| formula | symmetry | case | functional | remark | formation enthalpy [eV] |
|---|---|---|---|---|---|
| RbSO2H | C2/m | neutral O vacancy (site 2 of 3), 40-atom cell, from the pure elements | hybrid DFT (HSE06) | doubtful: it includes the strain energy of another functional's geometry | 3.0 |